formula; symmetry; case; method; remark; result
Sc2Co3Ga; P63/mmc; -; DFT-HSE06; doubtful: the cells may be in different spin or electronic states, so their differences needn't come from the stated change; V/N 14 Å^3/atom
monoclinic Sn₃Ba₂O₈(1 1 0) surface; C2/m; 17.1 Å thick; HSE12; -; calculated band gap Eg 4.1 eV
hexagonal BiMg₁₅; P6̄m2; Li_Mg center (site 2 of 5), on 1 of 30 sublattice sites; DFT-r2SCAN; -; DOS within ~0.4 eV of EF 0.396 states/eV per atom
orthorhombic SnPd₇P₂; Fmmm; Zn_Pd center (12-fold site), on 1 of 21 sublattice sites; DFT-PBEsol; -; substitutional energy 1.0 eV
hexagonal Ga₂Ni₄ZrLa; P6̄m2; -; DFT-PBEsol; -; DOS within ~0.4 eV of EF 0.689 states/eV per atom
tetragonal ZnGdAsO(1 0 0) surface; P4/nmm; 7.9 Å thick; PET-OMat-S (machine-learned potential); -; γ_surf 0.8 J/m²
monoclinic NbTaAsP; Cc; Pb_As center (site 1 of 2), on 1 of 8 sublattice sites; DFT-r2SCAN; -; "length of lattice vector a 9.687 Å; length of lattice vector b 9.681 Å; lattice constant c 6.258 Å; average of the 6 shortest interatomic distances from the doping site 2.754 Å; relative change in mean atomic volume 1.679 %"
Mg2Zr2Zn; -; (001) film, about 10 Å thick (on the ordered crystal's own axes); vdW-DF2; -; calculated band gap Eg 0.0 eV
hexagonal Y₂CN₂O₂; P6₃/mmc; Si_C center, on 1 of 6 sublattice sites; r2SCAN+rVV10; -; substitutional energy 1.8 eV
rhombohedral In₇P₃As₄; R3; Sn_As center (site 2 of 2), on 1 of 8 sublattice sites; DFT-HSE06; doubtful; "total spin moment per cell 0.250 μB; largest local magnetic moment (spin contribution) 0.043 μB"
Ca4Pt3Ag; R-3m; (10-10) surface, 7.1 Å film; vdW-DF2; -; DOS within ~0.2 eV of EF 0.297 states/eV per atom
monoclinic Cu₂Ag₃La₂; C2/m; Nᵢ⁰ center, 28-site supercell, all Δμ = 0 relative to the elemental phases; DFT (LDA); doubtful: it includes the strain energy of another functional's geometry; ΔEf -1.8 eV